Calculated properties

1. NbNiAs in Pnma: GGA-PBE magnetic moment 0.0 μB/atom